Computed values

compound & space group & theory & result \\
\hline
Fe$_3$Co$_2$Ni & P$\bar{3}$m1, #164 & r2SCAN+rVV10 & mean atomic volume 11.3 Å³ per atom \\
SnGe5Si & P21 & r²SCAN & ρ$_{calc}$ 5.07 g cm⁻³; formation energy with respect to competing phases 44 meV atom⁻¹; cohesive energy 3.86 eV/atom \\
Ta$_6$Mn$_{23}$ & Fm$\bar{3}$m, #225 & r²SCAN & maximum on-site magnetic moment 3.26 Bohr magnetons; magnetization 0.72 T; spin polarization ratio at the Fermi energy (absolute value) 25 % \\
FeGeSi & Cmce, #64 & HSE & calculated band gap E$_g$ 1.33 eV \\